DFT results

HSE06 gives the zinc-nitrogen pair (Zn_Sn–N_O) in rutile SnO2 (charge +2, spin 1/2, about C1 symmetry, nucleus: Sn with 6 O at 1.99 to 2.26 Å, 3.17 Å from the atom with the most spin) (remark: the isotropic part lacks core polarization) an A(¹¹⁹Sn) principal value (smallest in magnitude) of -154 MHz, an intermediate-magnitude principal value of the ¹¹⁹Sn hyperfine tensor of -155 MHz and a largest-magnitude principal value of the ¹¹⁹Sn hyperfine tensor of -204 MHz.